| Crystal | Space group | Functional | Result |
|---|---|---|---|
| ScNi2Cu | I4/mmm | DFT-r2SCAN | number of 3d electrons per scandium atom in filled states 2.1; DOS-weighted average of E − EF over occupied Sc 3d states -2.46 eV; number of 3d electrons per nickel atom in filled states 8.9; DOS-weighted average of E − EF over occupied Ni 3d states -1.64 eV; number of 3d electrons per copper atom in filled states 9.7; DOS-weighted average of E − EF over occupied Cu 3d states -3.08 eV |
| tetragonal La2O6S | I-42m, #121 | DFT-r2SCAN | number of 5d electrons per lanthanum atom in filled states 1.1; barycentre of the filled part of the La 5d band referenced to the valence band edge Ev -1.86 eV; number of 4f electrons per lanthanum atom in filled states 0.2; barycentre of the filled part of the La 4f band referenced to the valence band edge Ev -0.93 eV; number of 3p electrons per sulfur atom in filled states 1.2; barycentre of the filled part of the S 3p band referenced to the valence band edge Ev -6.27 eV |
| monoclinic IrRb2Cl2F4 | C2/m, #12 | DFT-r2SCAN | number of 4p electrons per rubidium atom in filled states 6.0; barycentre of the filled part of the Rb 4p band referenced to the valence band edge Ev -9.49 eV; number of 5d electrons per iridium atom in filled states 6.6; barycentre of the filled part of the Ir 5d band referenced to the valence band edge Ev -3.19 eV; number of 3p electrons per chlorine atom in filled states 5.5; barycentre of the filled part of the Cl 3p band referenced to the valence band edge Ev -2.56 eV |
| scheelite ThGeO4 | - | DFT-r2SCAN | number of 6d electrons per thorium atom in filled states 1.3; barycentre of the filled part of the Th 6d band referenced to the valence band edge Ev -2.89 eV; number of 5f electrons per thorium atom in filled states 0.6; barycentre of the filled part of the Th 5f band referenced to the valence band edge Ev -1.78 eV; number of 4s electrons per germanium atom in filled states 0.6; barycentre of the filled part of the Ge 4s band referenced to the valence band edge Ev -6.56 eV |
| monoclinic PaCoBaO5 | C2/c, #15 | r2SCAN+U | number of 5p electrons per barium atom in filled states 5.9; barycentre of the filled part of the Ba 5p band referenced to the valence band edge Ev -10.69 eV; number of 3d electrons per cobalt atom in filled states 6.8; barycentre of the filled part of the Co 3d band referenced to the valence band edge Ev -4.41 eV; number of 6d electrons per protactinium atom in filled states 1.6; barycentre of the filled part of the Pa 6d band referenced to the valence band edge Ev -3.21 eV |
| tetragonal C8H9F8N4NiSb | P4/nmm, #129 | r2SCAN+rVV10 | number of 3d electrons per nickel atom in filled states 8.2; barycentre of the filled part of the Ni 3d band referenced to the valence band edge Ev -1.88 eV; number of 5s electrons per antimony atom in filled states 0.6; barycentre of the filled part of the Sb 5s band referenced to the valence band edge Ev -9.98 eV; number of 5p electrons per antimony atom in filled states 0.8; barycentre of the filled part of the Sb 5p band referenced to the valence band edge Ev -6.84 eV |
| Sc5GeO5 | C2/m | DFT-r2SCAN | number of 2p electrons per oxygen atom in filled states 5.0; DOS-weighted average of E − EF over occupied O 2p states -5.61 eV |
| KUBS4 | P21/m | DFT-r2SCAN | number of 3p electrons per sulfur atom in filled states 4.5; barycentre of the filled part of the S 3p band referenced to the valence band edge Ev -2.86 eV |
| orthorhombic V3Ag2SbS6 | Amm2, #38 | DFT-r2SCAN | number of 4d electrons per silver atom in filled states 9.8; DOS-weighted average of E − EF over occupied Ag 4d states -4.03 eV; number of 3d electrons per vanadium atom in filled states 3.9; DOS-weighted average of E − EF over occupied V 3d states -2.43 eV; number of 5s electrons per antimony atom in filled states 1.8; DOS-weighted average of E − EF over occupied Sb 5s states -8.52 eV |
| monoclinic Al3Au2MgCa2 | Cm, #8 | DFT-r2SCAN | number of 5d electrons per gold atom in filled states 9.6; DOS-weighted average of E − EF over occupied Au 5d states -5.58 eV; number of 3p electrons per aluminum atom in filled states 2.8; DOS-weighted average of E − EF over occupied Al 3p states -2.68 eV |
| orthorhombic LaNa2SbS4 | Imma, #74 | DFT-r2SCAN | number of 5d electrons per lanthanum atom in filled states 1.8; number of 4f electrons per lanthanum atom in filled states 0.2; barycentre of the filled part of the La 4f band referenced to the valence band edge Ev -1.56 eV; number of 5s electrons per antimony atom in filled states 1.9; barycentre of the filled part of the Sb 5s band referenced to the valence band edge Ev -7.74 eV; number of 5p electrons per antimony atom in filled states 2.2 |
| orthorhombic MgLaSi | Pnma, #62 | DFT-r2SCAN | number of 5d electrons per lanthanum atom in filled states 2.4; DOS-weighted average of E − EF over occupied La 5d states -1.99 eV; number of 4f electrons per lanthanum atom in filled states 0.1; DOS-weighted average of E − EF over occupied La 4f states -1.61 eV; number of 3p electrons per silicon atom in filled states 3.5; DOS-weighted average of E − EF over occupied Si 3p states -2.25 eV |
| monoclinic Ru2CuBa3O9 | C2/m, #12 | r2SCAN+U | number of 2p electrons per oxygen atom in filled states 5.1; barycentre of the filled part of the O 2p band referenced to the valence band edge Ev -2.85 eV |
| hexagonal Nb6Ba3Si4O26 | P-62m, #189 | DFT-r2SCAN | number of 5p electrons per barium atom in filled states 5.9; barycentre of the filled part of the Ba 5p band referenced to the valence band edge Ev -10.29 eV; number of 4d electrons per niobium atom in filled states 2.5; barycentre of the filled part of the Nb 4d band referenced to the valence band edge Ev -3.56 eV; number of 3p electrons per silicon atom in filled states 0.9; barycentre of the filled part of the Si 3p band referenced to the valence band edge Ev -4.28 eV |
| skutterudite Sn3Ir2Se3 | R-3 | DFT-r2SCAN | number of 5s electrons per tin atom in filled states 1.5; barycentre of the filled part of the Sn 5s band referenced to the valence band edge Ev -7.43 eV; number of 5p electrons per tin atom in filled states 2.2; barycentre of the filled part of the Sn 5p band referenced to the valence band edge Ev -3.67 eV; number of 5d electrons per iridium atom in filled states 8.0; barycentre of the filled part of the Ir 5d band referenced to the valence band edge Ev -2.90 eV |
| orthorhombic Cr2TaSi6 | C222, #21 | DFT-r2SCAN | number of 5d electrons per tantalum atom in filled states 4.7; DOS-weighted average of E − EF over occupied Ta 5d states -3.41 eV; number of 3d electrons per chromium atom in filled states 5.5; DOS-weighted average of E − EF over occupied Cr 3d states -2.35 eV; number of 3p electrons per silicon atom in filled states 2.7; DOS-weighted average of E − EF over occupied Si 3p states -5.20 eV |
| Ti5In | Cmmm | DFT-r2SCAN | number of 3d electrons per titanium atom in filled states 2.9; DOS-weighted average of E − EF over occupied Ti 3d states -1.31 eV; number of 5s electrons per indium atom in filled states 1.2; DOS-weighted average of E − EF over occupied In 5s states -6.35 eV; number of 5p electrons per indium atom in filled states 2.8; DOS-weighted average of E − EF over occupied In 5p states -2.49 eV |
| tetragonal In2AuZr | P4/mmm, #123 | DFT-r2SCAN | number of 4d electrons per zirconium atom in filled states 3.3; DOS-weighted average of E − EF over occupied Zr 4d states -1.95 eV; number of 5d electrons per gold atom in filled states 9.6; DOS-weighted average of E − EF over occupied Au 5d states -4.79 eV; number of 5s electrons per indium atom in filled states 1.1; DOS-weighted average of E − EF over occupied In 5s states -5.98 eV |
| tetragonal Ag2Sr4N | I4/mmm, #139 | DFT-r2SCAN | number of 4d electrons per silver atom in filled states 9.9; DOS-weighted average of E − EF over occupied Ag 4d states -4.81 eV; number of 2p electrons per nitrogen atom in filled states 4.9; DOS-weighted average of E − EF over occupied N 2p states -1.69 eV |
| orthorhombic SrTeO4 | Pbcn, #60 | DFT-r2SCAN | number of 5s electrons per tellurium atom in filled states 0.7; barycentre of the filled part of the Te 5s band referenced to the valence band edge Ev -9.20 eV; number of 5p electrons per tellurium atom in filled states 1.3; barycentre of the filled part of the Te 5p band referenced to the valence band edge Ev -5.02 eV; number of 2p electrons per oxygen atom in filled states 5.1; barycentre of the filled part of the O 2p band referenced to the valence band edge Ev -2.01 eV |
| orthorhombic Mn2Rb3Cl4F3 | Imm2, #44 | r2SCAN+U | number of 4p electrons per rubidium atom in filled states 6.0; barycentre of the filled part of the Rb 4p band referenced to the valence band edge Ev -9.10 eV; number of 3d electrons per manganese atom in filled states 5.2; barycentre of the filled part of the Mn 3d band referenced to the valence band edge Ev -1.94 eV; number of 3p electrons per chlorine atom in filled states 5.7; barycentre of the filled part of the Cl 3p band referenced to the valence band edge Ev -1.85 eV |
| trigonal YCaCsI6 | P-31c, #163 | r2SCAN+rVV10 | number of 5p electrons per cesium atom in filled states 6.0; barycentre of the filled part of the Cs 5p band referenced to the valence band edge Ev -6.96 eV; number of 4d electrons per yttrium atom in filled states 1.7; number of 5p electrons per iodine atom in filled states 5.5; barycentre of the filled part of the I 5p band referenced to the valence band edge Ev -0.94 eV |
| tetragonal CuPd12Hf3 | P4/mmm, #123 | DFT-r2SCAN | number of 5d electrons per hafnium atom in filled states 2.7; DOS-weighted average of E − EF over occupied Hf 5d states -3.27 eV; number of 4d electrons per palladium atom in filled states 9.3; DOS-weighted average of E − EF over occupied Pd 4d states -3.02 eV; number of 3d electrons per copper atom in filled states 9.8; DOS-weighted average of E − EF over occupied Cu 3d states -1.89 eV |
| monoclinic Na3OsO6H2 | P2_1/m, #11 | DFT-r2SCAN | number of 5d electrons per osmium atom in filled states 4.8; barycentre of the filled part of the Os 5d band referenced to the valence band edge Ev -6.27 eV; number of 2p electrons per oxygen atom in filled states 4.9; barycentre of the filled part of the O 2p band referenced to the valence band edge Ev -3.61 eV; number of 1s electrons per hydrogen atom in filled states 0.3; barycentre of the filled part of the H 1s band referenced to the valence band edge Ev -6.45 eV |
| triclinic Cu9O20P4H2 | P-1, #2 | r2SCAN+U | number of 3d electrons per copper atom in filled states 9.2; barycentre of the filled part of the Cu 3d band referenced to the valence band edge Ev -3.30 eV; number of 1s electrons per hydrogen atom in filled states 0.3; barycentre of the filled part of the H 1s band referenced to the valence band edge Ev -6.54 eV; number of 3p electrons per phosphorus atom in filled states 1.0; barycentre of the filled part of the P 3p band referenced to the valence band edge Ev -5.71 eV |
| monoclinic BiSc6Sb3As2 | C2/m, #12 | DFT-r2SCAN | number of 3d electrons per scandium atom in filled states 1.8; DOS-weighted average of E − EF over occupied Sc 3d states -2.28 eV; number of 6s electrons per bismuth atom in filled states 1.7; DOS-weighted average of E − EF over occupied Bi 6s states -11.08 eV; number of 6p electrons per bismuth atom in filled states 3.9; DOS-weighted average of E − EF over occupied Bi 6p states -2.44 eV |
| tetragonal ZnAg2SiTe4 | I-42m, #121 | r2SCAN+rVV10 | number of 4d electrons per silver atom in filled states 9.9; barycentre of the filled part of the Ag 4d band referenced to the valence band edge Ev -4.16 eV; number of 3d electrons per zinc atom in filled states 10; barycentre of the filled part of the Zn 3d band referenced to the valence band edge Ev -7.44 eV; number of 3p electrons per silicon atom in filled states 2.4; number of 5s electrons per tellurium atom in filled states 1.8 |
| tetragonal SnMn6CrN2 | P4/mmm, #123 | DFT-r2SCAN | number of 3d electrons per chromium atom in filled states 4.9; DOS-weighted average of E − EF over occupied Cr 3d states -2.41 eV; number of 3d electrons per manganese atom in filled states 5.6; DOS-weighted average of E − EF over occupied Mn 3d states -3.24 eV; number of 5s electrons per tin atom in filled states 1.6; DOS-weighted average of E − EF over occupied Sn 5s states -8.52 eV |
| Mg2RhIrSn4 | Amm2 | DFT-r2SCAN | number of 5p electrons per tin atom in filled states 2.9; DOS-weighted average of E − EF over occupied Sn 5p states -3.72 eV |
| tetragonal Al2CuZr | P4/mmm, #123 | DFT-r2SCAN | number of 4d electrons per zirconium atom in filled states 3.5; DOS-weighted average of E − EF over occupied Zr 4d states -2.08 eV; number of 3d electrons per copper atom in filled states 9.7; DOS-weighted average of E − EF over occupied Cu 3d states -3.06 eV; number of 3p electrons per aluminum atom in filled states 2.2; DOS-weighted average of E − EF over occupied Al 3p states -3.09 eV |
| La2YCoIn | P4/mmm | DFT-r2SCAN | number of 3d electrons per cobalt atom in filled states 7.9; DOS-weighted average of E − EF over occupied Co 3d states -2.15 eV; number of 5s electrons per indium atom in filled states 1.3; DOS-weighted average of E − EF over occupied In 5s states -4.94 eV; number of 5p electrons per indium atom in filled states 2.5; DOS-weighted average of E − EF over occupied In 5p states -0.91 eV |
| cubic ZnNi2Ti | Fm-3m, #225 | DFT-r2SCAN | number of 3d electrons per titanium atom in filled states 3.1; DOS-weighted average of E − EF over occupied Ti 3d states -2.43 eV; number of 3d electrons per nickel atom in filled states 8.9; DOS-weighted average of E − EF over occupied Ni 3d states -2.25 eV; number of 3d electrons per zinc atom in filled states 9.9; DOS-weighted average of E − EF over occupied Zn 3d states -7.29 eV |